DFT results

We ran PET-MAD-S 1.6 (machine-learned potential) on orthorhombic AgCuHgI<sub>4</sub> (P222) and found that its shear modulus (VRH average) is 6.64 GPa and its Young's modulus (Voigt–Reuss–Hill average) is 17.77 GPa.
We ran MACE-MPA-0 (machine-learned potential) on monoclinic NaLiCo<sub>2</sub>O<sub>4</sub> (P2/m) and found that its shear modulus (VRH average) is 63.17 GPa, its Young's modulus (Voigt–Reuss–Hill average) is 157.9 GPa, its Poisson's ratio (Hill) is 0.250, its speed of sound (longitudinal, polycrystalline) is 6.307 km s⁻¹, its isotropic aggregate V<sub>S</sub> is 3.640 km s⁻¹ and its Debye temperature derived from elastic moduli is 573.8 K.
When cubic Mg<sub>2</sub>VO<sub>4</sub> (Fd-3m) (ferromagnetic) is calculated with PBEsol+U, the net spin moment is 0.14 Bohr magnetons per atom.
We ran DFT-LDA on monoclinic CdSnCl<sub>4</sub> (C2/m) and found that its hole conductivity effective mass (directional harmonic mean) is 1.619 m0.
We ran optB88-vdW on trigonal S3SeVW (P3m1, trigonal) and found that its net spin moment is 0.14 Bohr magnetons per atom.
We ran DFT (PBEsol) on orthorhombic TaWMo<sub>4</sub>P<sub>6</sub> (Pmm2) (under biaxial strain of +0.8% in the (010) plane) and found that its mean density of states in a window of roughly ±0.4 eV centred on E<sub>F</sub> is 0.415 states/eV per atom, its strain energy per atom is 2.112 meV atom⁻¹ and its mean biaxial stress (tension positive) is 2.952 GPa.
When trigonal CdZn<sub>2</sub>Se<sub>3</sub> (P3m1) is calculated with Stillinger-Weber (force field), the second-order elastic constant C<sub>44</sub> is 24.19 GPa.
When orthorhombic HfWO<sub>5</sub> (Pmn2<sub>1</sub>) is calculated with DFT (PBEsol), the min. optical phonon freq. at Γ (imag. as negative) is -44.27 cm⁻¹.